Compound, System, Method, Remark, Result
α-cristobalite SiO₂(101) surface with 4.9 single silanol groups per nm², "O atom (in a molecule with no bond to the surface; bonded to H and C; donating an H bond to O) of intact adsorbed acetic acid, adsorbed at a surface density of 0.61 × 10¹⁴ per cm²", r2SCAN+rVV10, -, bond length O-H 0.99 Å; bond length O-C 1.31 Å; hydrogen-bond length from H to its acceptor (donated to O) 1.69 Å; height above the adsorbate-free surface's top heavy atom 2.0 Å
amorphous HfO₂ with 6.7 OH groups/nm², "surface O atom (bonded to H and Hf, and to Sn of the adsorbate; donating an H bond to O; level with the adsorbate-free surface's top heavy atom) beside intact adsorbed Sn(NMe2)4, adsorbed at a surface density of 0.84 × 10¹⁴ per cm²", r2SCAN+rVV10, "one small patch, and a learned potential made the glass; at best metastable, as a reacted form is lower; a bond of the surface opens", bond length O-H 1.00 Å; bond length O-Hf 2.09 Å; bond length O-Sn (to the adsorbate) 2.13 Å; hydrogen-bond length from H to its acceptor (donated to O) 1.58 Å